compound  symmetry  case  lab value  theory  remark  result
tetragonal Pd1 Zn3  I4/mmm, tetragonal  neutral Zn-site vacancy (V_Zn) (site 1 of 2), 36-atom cell, Zn-rich  -  HSE06  doubtful: it includes the strain energy of another functional's geometry  formation enthalpy 1.02 eV
tetragonal SrHfO3  I4/mcm  Na substituting for Hf, 12.5% Na  undoped SrHfO3 (cubic perovskite, Pm-3m): band gap 6.1 eV  r2SCAN  -  computed max. energy gap near EF 4.628 eV; computed gap between the highest occupied and lowest unoccupied levels 0.000 eV
tetragonal Ga2 Mg1 Y2  P4/mbm, tetragonal  (100) face, 11.0 Å film  -  HSE06  doubtful: it includes the strain energy of another functional's geometry  surface energy per unit area 1.40 J/m2
monoclinic Mo1 Se4 V1  Pm, monoclinic  2D sheet, 1 layer  -  r2SCAN+D3(BJ)  -  E_vac − EF 5.55 eV